[HISS] Si₂Ge-back-bonded Ge dangling bond near the interface of SiO2 with strain-free Si0.25Ge0.75(001), 0.9 Å into the Si0.25Ge0.75 from interface 1, total charge 0, reaction: among the atoms of Ge• + HCl, a step that breaks Cl-H and forms Ge-H and Si-Cl (remark: one path at one site in one model; only one step of a longer route, starting from an intermediate; not checked against measurements): relative energy of the initial state (zero: separated neutral dangling bond and HCl gas molecule) = 0.29 eV
[DFT-r2SCAN] dangling orbital on indium coordinated by two As and one O in the vicinity of the interface that HfO2 forms with the In-terminated (001) surface of InAs, 0.3 Å into the InAs from interface 1, the upper cation-terminated (001) face of InAs against HfO2, total charge 0, reaction: In• + HCl → In-Cl + H (remark: one path at one site in one model; the released atom ends up bonded, not free; the start is hardly a minimum; not checked against measurements): relative energy of the initial state (zero: separated neutral dangling bond and HCl gas molecule) = 0.74 eV